Calculated properties

rev-vdW-DF2 predicts that the reaction MoO2Br2* + Si(CH3)3* → MoO2Br* + SiBr(CH3)3* on Mo(110) (remark: this method missed its lab check; the saddle is only one stage's, and another may be higher; DFT didn't follow the whole path) has a ΔE‡ from the separately adsorbed reactants of 2.33 eV.

optB88-vdW//rev-vdW-DF2 predicts that the conversion of adsorbed TaF5 and adsorbed SiCl3 into adsorbed TaF4 and adsorbed SiCl3F on Si-terminated TaSi2(10-12) (remark: the same calculation in rev-vdW-DF2 missed its lab check; further bonds break past the saddle) has a ΔE‡ from the separately adsorbed reactants of 0.91 eV.

rev-vdW-DF2 gives the conversion of adsorbed Ti(N(CH3)2)2Cl2 and AlI2 species into adsorbed Ti(N(CH3)2)2Cl and AlClI2 species on γ-TiAl(110) with Al termination (remark: this method missed its lab check; a lower minimum lies just before the saddle) a ΔE‡ from the separately adsorbed reactants of 0.42 eV.

r²SCAN+rVV10//rev-vdW-DF2 predicts that the SiI* + H* → HI* + Si* step on the Si-terminated (112) facet of tetragonal WSi2 (remark: the same calculation in rev-vdW-DF2 missed its lab check; only an estimate, as no saddle converged) has a ΔE‡ from the separately adsorbed reactants of 1.63 eV.